First-principles data

At the r2SCAN+rVV10 level, vacancy-compensated HfO2:Al (space group Pca21, 12.5 at.% Al on a cation basis, 3.12% of O sites empty, dopants filling neighboring cation planes ⊥ c in turn) (free of stress, Hf28Al4O62 per cell, easiest unconstrained route found for 180° polarization switching in 32 formula units) (remark: not checked against measurements) shows a ferroelectric switching barrier of 37.6 meV per formula unit.

According to r²SCAN, polar orthorhombic HfO2 (space group Pca2_1) with 12.5% of the cations replaced by Sc and 12.5% by Nb (σ = 0, one Hf24Sc4Nb4O64 SQS supercell, coherent polarization reversal with polar/spacer layer exchange) (remark: not checked against measurements) has a ferroelectric switching barrier of 49.1 meV per formula unit, an energy of the switched state referenced to the as-built state, dopants staying on the same sites of 2.8 meV per formula unit and a Ps = ΔP/2 along the c axis of 52.5 μC/cm².

According to PBEsol, polar orthorhombic (Pca21) Hf0.5Zr0.5O2 with Al on 3.12% of the cation sites and F on 1.56% of the anion sites (stress-free, one quasi-random Zr16Hf15AlO63F cell, lowest unconstrained path found for polarization reversal in 32 formula units) (remark: not checked against measurements) has a ferroelectric switching barrier of 45.4 meV per formula unit.

According to HSE06 on r2SCAN+rVV10 geometries, wurtzite Ga0.75Sc0.25N doped with 50% Al on the cation sites (cell relaxed to zero stress, single Al24Sc12Ga12N48 SQS, all units switched together via the layered hexagonal phase) (remark: not checked against measurements) has a ferroelectric switching barrier of 173.8 meV per formula unit.

At the r2SCAN+rVV10 level, La,Al-codoped polar orthorhombic (Pca2_1) HfO2 with La on 3.12% and Al on 3.12% of the cation sites and compensating vacancies on 1.56% of the O sites (zero pressure, single Hf30LaAlO63 SQS realization, uniform (no nucleation or domain walls) switching via Pbcm with through-plane O displacement past the cations) (remark: not checked against measurements) shows a ferroelectric switching barrier of 153.2 meV per formula unit, an energy of the switched state referenced to the as-built state, dopants staying on the same sites of 3.1 meV per formula unit and a Ps = ΔP/2 along the c axis of 68.1 μC/cm².

According to HSE06 on r2SCAN+rVV10 geometries, Zr-doped polar orthorhombic (Pca2_1) HfO2 with Zr on 25% of cation sites, the dopants filling adjacent cation planes normal to the polar phase's c axis in turn (Hf24Zr8O64 cell relaxed to zero stress, spatially uniform P reversal passing through the tetragonal configuration) (remark: not checked against measurements) has a ferroelectric switching barrier of 70.1 meV per formula unit.

According to LDA, o-HfO2 (Pca2₁, polar) (stress-free, uniform polarization reversal through the tetragonal structure) (remark: not checked against measurements) has a ferroelectric switching barrier of 78.9 meV per formula unit.

At the PBEsol level, polar orthorhombic (Pca21) Hf0.5Zr0.5O2 with Ce on 6.25% of the cation sites ((001) thin film, in-plane biaxial strain +2%, one Hf15Zr15Ce2O64 quasirandom supercell, homogeneous ferroelectric switching along the Pbcm path in which O²⁻ penetrates the cation planes) (remark: not checked against measurements) shows a ferroelectric switching barrier of 154.7 meV per formula unit, an energy of the switched state referenced to the as-built state, dopants staying on the same sites of 0.1 meV per formula unit and a Ps = ΔP/2 along the c axis of 71.4 μC/cm².

At the HSE06 on r2SCAN+rVV10 geometries level, Gd,Sc-codoped polar orthorhombic (Pca2_1) Hf0.5Zr0.5O2 with Gd on 3.12% and Sc on 3.12% of the cation sites and compensating vacancies on 1.56% of the O sites (zero stress, one Hf15Zr15GdScO63 SQS supercell, coherent switching path through the t-phase) (remark: not checked against measurements) shows a ferroelectric switching barrier of 40.4 meV per formula unit.

According to HSE06 on r2SCAN+rVV10 geometries, wurtzite AlN doped with 8.33% Gd on the cation sites ((0001) layer, +2% biaxial strain, one quasi-random Al44Gd4N48 structure, lowest polarization-inversion path found with no constraint on the path, 48 formula units) (remark: not checked against measurements) has a ferroelectric switching barrier of 64.2 meV per formula unit.

According to LDA, polar orthorhombic (Pca21) ZrO2 with Ti on 6.25% of the cation sites ((111) film at +3% biaxial strain, one quasi-random Zr30Ti2O64 cell, lowest unconstrained path found for polarization reversal in 32 formula units) (remark: not checked against measurements; the polar phase is strongly distorted) has a ferroelectric switching barrier of 0.7 meV per formula unit.

According to LDA, polar orthorhombic Hf0.5Zr0.5O2 (space group 29) with cation-site Sc at 6.25% and compensating O vacancies on 1.56% of the O sublattice ((111) layer, +2% biaxial strain, one quasi-random Hf15Zr15Sc2O63 structure, lowest polarization-inversion path found with no constraint on the path, 32 formula units) (remark: not checked against measurements; the path passes a structure below both polar states) has a ferroelectric switching barrier of 20.8 meV per formula unit.